First-principles data

* orthorhombic RuPt3Cu2Al2 (No. 69): DFT-PBEsol average DOS within approximately ±0.4 eV of the Fermi level 0.470 states/eV per atom
* hexagonal Ta2BP (No. 194), v_P×, calculated in a cell of 32 atoms: DFT-PBEsol average DOS within approximately ±0.4 eV of the Fermi level 0.280 states/eV per atom
* orthorhombic ZrPd2Si2 (No. 36), v_Zr×, calculated in a cell of 30 atoms: DFT-r2SCAN average DOS within approximately ±0.4 eV of the Fermi level 0.407 states/eV per atom
* tetragonal Ru2Al3 (No. 139), As_Al (next to 6 Al and 8 Ru), 16.7% As substitution: DFT-PBEsol (remark: doubtful: the average over energy may be far from the value at the Fermi level itself, and can even change the other way) average DOS within approximately ±0.4 eV of the Fermi level 0.336 states/eV per atom
* orthorhombic Ag5In2Sn (No. 47), Ag_Sn×, calculated in a cell of 32 atoms: r2SCAN+SOC (remark: doubtful: the k-mesh, or the interpolation on it, may be too coarse) average DOS within approximately ±0.4 eV of the Fermi level 0.301 states/eV per atom
* cubic ZrSc3N4 (No. 221): DFT-r2SCAN average DOS within approximately ±0.4 eV of the Fermi level 0.147 states/eV per atom
* AlB2-type titanium diboride (No. 191), Sn_Ti, 1 of 8 replaced: WC average DOS within approximately ±0.4 eV of the Fermi level 0.187 states/eV per atom
* Ca2Zn4GeSi3 (P-4m2), neutral Zn vacancy (site 1 of 3), 30-atom cell: DFT-HSE06 average DOS within approximately ±0.4 eV of the Fermi level 0.203 states/eV per atom
* orthorhombic Zr5TiZn6 (No. 65), v_Zn× (next to 1 Ti, 6 Zn and 7 Zr), calculated in a cell of 36 atoms: BEEF-vdW average DOS within approximately ±0.4 eV of the Fermi level 0.694 states/eV per atom
* triclinic Ag3Zn4Al4 (No. 2): DFT-PBEsol average DOS within approximately ±0.4 eV of the Fermi level 0.305 states/eV per atom
* rhombohedral Sc2TeSe (No. 160), I_Te, 14.3% I substitution: DFT-r2SCAN average DOS within approximately ±0.4 eV of the Fermi level 0.570 states/eV per atom
* tetragonal La2Ir4CuP3 (No. 115), Lu_La, 1 of 6 replaced: DFT-PBEsol average DOS within approximately ±0.4 eV of the Fermi level 0.403 states/eV per atom